| formula | space group | theory | magnetic moment per atom [μB/atom] |
|---|---|---|---|
| orthorhombic Pt$_{2}$NbTi | No. 65 | r2SCAN meta-GGA | 0.00 |
| tetragonal Ni$_{8}$Mg | No. 139 | r2SCAN meta-GGA | 0.52 |
| hexagonal CoMnSi | No. 189 | r2SCAN meta-GGA | 1.43 |
| orthorhombic In$_{3}$AuY$_{2}$ | No. 25 | r2SCAN meta-GGA | 0.06 |
| trigonal VNpCsI$_{6}$ | No. 149 | r2SCAN+U+rVV10 | 0.11 |
| orthorhombic InBa$_{2}$Ge | No. 38 | r2SCAN meta-GGA | 0.14 |
| CeMg₂H₇ | P4₁2₁2 | r2SCAN meta-GGA | 0.10 |
| K4U3TiN8 | C2 | r2SCAN meta-GGA | 0.00 |